orthorhombic Ta4ReWMn2 (Pmm2)
functional: PBEsol
ΔHf: -0.23 eV/atom

tetragonal Ga2Te3 (I4_1md)
functional: PBE0
calculated band gap Eg: 2.38 eV
observed: Ga2Te3 (F-43m): band gap = 1.1 eV (298 K)

monoclinic Ba2Sr2AgAuO4F2 (C2/m), m/n superlattice, m = 4, n = 4
functional: mBJ
electron effective mass m*: 2.07 m_0

tetragonal ScPtPdZn (I-4m2)
functional: BEEF-vdW
ΔHf: -0.87 eV/atom

HfZrW2Si2 (Fmm2)
functional: PET-OMat-S (machine-learned potential)
bulk elastic modulus: 189 GPa

tetragonal PtAuNiGa (P4/nmm), m/n superlattice, m = 1, n = 1
functional: HSE03
calculated band gap Eg: 0.00 eV

monoclinic Ni4In3Sn3 (P2/m), m/n superlattice, m = 1, n = 1
functional: SG4
electronic density of states near the Fermi level (within about 0.4 eV): 0.407 states/eV per atom

rhombohedral SrPbBr (R-3m)
functional: SevenNet-l3i5 (machine-learned potential)
shear modulus (VRH average): 5.26 GPa
isotropic Young's modulus in the Voigt–Reuss–Hill (VRH) scheme: 14.81 GPa
C11: 39.92 GPa
C12: 31.80 GPa
C13: 22.02 GPa
C33: 25.43 GPa

hexagonal MnCrB4 (P6/mmm), m/n superlattice, m = 2, n = 2
functional: LDA
remark: doubtful
mean atomic volume: 7.1 Å³ per atom

Fe4InGa (P-3m1), 1 + 1 superlattice
functional: LDA
bulk elastic modulus: 178 GPa

AlB2-type YB2
functional: PBEsol
bulk elastic modulus: 173 GPa

tetragonal WBO4 (I-4)
functional: rSCAN
electronic density of states near the Fermi level (within about 0.4 eV): 0.417 states/eV per atom